compound & space group & theory & formation enthalpy [eV per atom] \\
\hline
Ba$_{2}$VSeS$_{3}$ & P2$_{1}$, no. 4 & r2SCAN & -1.85 \\